Computed values

| Compound | Symmetry | Case | Method | Electron affinity χ [eV] |
|---|---|---|---|---|
| cotunnite (PbCl2) | Pnma | (010) surface, 4.5 Å film | WC | 4.05 |
| SiGe | P-3m1 | (11-20) surface, 7.9 Å film, hydrogen-capped | PBE | 3.33 |
| InGa2AlP4 | Cm, #8 | (010) surface, 5.9 Å thick | PBE0@PBE | 4.34 |
| trigonal antimony triiodide | - | 2D sheet, 1 layer thick | HSE06 | 3.78 |